Calculated properties

## C15 NbCr2 (Fd-3m), at 1.5 GPa
mBEEF results
density of states within about 0.2 eV of the Fermi level: 1.073 states/eV per atom

## VPdS<sub>2</sub> (P-6m2)
DFT (PBEsol) results
density of states within about 0.2 eV of the Fermi level: 0.539 states/eV per atom
mean Fermi velocity: 3.184 10⁵ m/s
shear modulus (Hill average): 60.88 GPa
Young's modulus (Hill average): 158.1 GPa
elastic constant C11: 185.9 GPa
elastic constant C12: 59.06 GPa